a shorted capacitor of wurtzite Al0.67Sc0.33N (0001) between Mo(110) electrodes, 8 cation planes thick, ordered alloy with zigzag chains of the rarer cation, bcc Mo strained to fit the film, abrupt single-domain model, with Nb in place of the metal of the electrode's first plane at its top interface, polarized away from the top interface, at the interface that the polarization points toward | r²SCAN+rVV10 (remark: not checked against measurements) | density of atomic contacts across the interface between film-side Sc and electrode-side Mo 15.7 per nm² | d_min(Sc_film–Mo_electrode) 2.76 Å | mean contact distance between the film's scandium and the electrode's molybdenum atoms 3.41 Å | density of atomic contacts across the interface between film-side Al and electrode-side Mo 19.3 per nm² | d_min(Al_film–Mo_electrode) 2.76 Å | mean contact distance between the film's aluminum and the electrode's molybdenum atoms 2.99 Å